Calculated properties

Q: What does HSE06+D3(BJ) give for BiSb3S4Te2 [Pm]?
A: The calculated bandgap energy is 1.07 eV.

Q: What does HSE06 give for Ta₃W₅ [P4/mmm, tetragonal]?
A: The calculated bandgap energy is 0.00 eV.